{"compound": "5-layer-thick MoS2 film stacked AbA-BcB-AbA-BaB-AbA", "system": "sites lettered from the bottom, anions in capitals", "method": "rev-vdW-DF2", "remark": "not checked against measurements", "fixed lattice constant (a = a_monolayer) [angstrom]": 3.163, "interlayer adhesion energy per interface [meV/Å^2]": 22.72, "out-of-plane potential difference (top minus bottom, in vacuum) [mV]": -0.1, "P_2D (out of plane, positive upward) [pC/m]": -0.001}